DFT results

Task: estimate the ωB97M-V//ωB97X-D3(BJ) result for the bimolecular gas-phase exchange In(CH3)3 + SnCl4 → In(CH3)2Cl + Sn(CH3)Cl3.
Answer: κ_Eck at 100 °C for the highest-lying TS 1, κ_Eck at 200 °C for the highest-lying TS 1, κ_Eck at 300 °C for the highest-lying TS 1 and κ_Eck at 400 °C for the highest-lying TS 1

Task: estimate the r²SCAN-D4/SMD//B3LYP-D4 result for Si-O bond breaking by H3PO4(aq) in SiGe modeled as a Si(GeH3)3-OH cluster (3 additional explicit water molecules, 1 M etchant, direct pathway without adduct formation) (remark: this method missed its lab check; the change with temperature is unreliable).
Answer: log10 of the Eyring rate constant per bond (s⁻¹) at 80 °C and 1 M etchant 0.8 and log10 of the Eyring rate constant per bond (s⁻¹) at 160 °C and 1 M etchant 1.0

Task: estimate the PBEsol on HSE06 geometries result for the (In_Si + Ni_i) complex in diamond cubic silicon (charge 0, spin 1/2, about Cs symmetry, nucleus: Ni with 5 Si at 2.27 to 2.37 Å and 1 In at 2.53 Å, part of the defect and with the most spin) (remark: transition-metal guests' couplings missed their lab check; the orbital term is left out, and may be large).
Answer: axial nickel-61 hyperfine coupling constant b (convention A∥ = a + 2b) 14.9 MHz

Q: What does RPBE-D3//r²SCAN+rVV10 give for H2O2 on the GaN(0001) surface with 3/4 ML NH2 and 1/4 ML NH3 on the top Ga atoms (molecularly adsorbed at 0.95 per nm²) (remark: not checked against measurements; the slab has an unscreened polarization field)?
A: The adsorption energy E_ads (negative = exothermic) is -0.42 eV.